r2SCAN gives B<sub>6</sub>WZr<sub>2</sub> in P6/mmm a σ<sub>abs</sub>/V for a small spherical nanoparticle in water at λ = 400–700 nm of 19 μm²/μm³ and a σ<sub>abs</sub>/V for a small spherical nanoparticle in water at λ = 700–1350 nm of 4.8 μm²/μm³.
r2SCAN gives InMg<sub>3</sub>Sn<sub>2</sub> in C2/c a σ<sub>abs</sub>/V for a small spherical nanoparticle in water at λ = 400–700 nm of 7.6 μm²/μm³ and a σ<sub>abs</sub>/V for a small spherical nanoparticle in water at λ = 700–1350 nm of 2.4 μm²/μm³.